r2SCAN meta-GGA gives InTe in No. 225 a magnetic moment of 0.00 μB/atom.
r²SCAN+rVV10 predicts that MgSc2Te4 in R-3m has a magnetic moment of 0.00 μB/atom.
r2SCAN meta-GGA predicts that Rb₄V₂O₇ in No. 164 has a magnetic moment of 0.00 μB/atom.
HSE06 hybrid DFT predicts that CuAu-ordered GaAlAs₂ has a magnetic moment of 0.00 μB/atom.
r²SCANh predicts that Li₁₁AuZr₄Nb₄Te₈O₄₈ in No. 1 has a magnetic moment of 0.00 μB/atom.
r2SCAN meta-GGA predicts that Cu₁₆Ta₃Nb₁₂WO₄₈ in No. 3 has a magnetic moment of 0.01 μB/atom.
r2SCAN meta-GGA gives Ti3Ge2C2 in R-3m a magnetic moment of 0.00 μB/atom.
r²SCAN+D4 gives NbTeSeBr₂ in No. 2 a magnetic moment of 0.00 μB/atom.
r2SCAN meta-GGA predicts that YPd₂ in No. 139 has a magnetic moment of 0.00 μB/atom.
r²SCAN+rVV10 predicts that Rb2TlAs2Cl9 in P-3m1 has a magnetic moment of 0.00 μB/atom.
r²SCAN+U gives TiSn2O4 in P42/mbc a magnetic moment of 0.00 μB/atom.
r²SCAN+rVV10 gives CdZn₃O₄ in No. 121 a magnetic moment of 0.00 μB/atom.
DFT (PBEsol) gives RbAgTe in No. 198 a magnetic moment of 0.00 μB/atom.
HSE06 hybrid DFT predicts that MgVO2 in R-3m has a magnetic moment of 0.00 μB/atom.
HSE06 hybrid DFT gives Ca₃CdO₄ in No. 12 a magnetic moment of 0.00 μB/atom.
r²SCANh predicts that Cd₁₅Be₄GaS₂₀ in No. 1 has a magnetic moment of 0.00 μB/atom.